{"compound": "monoclinic KNO₂", "space_group": "Cm", "method": "HSE", "computed band gap [eV]": 4.50}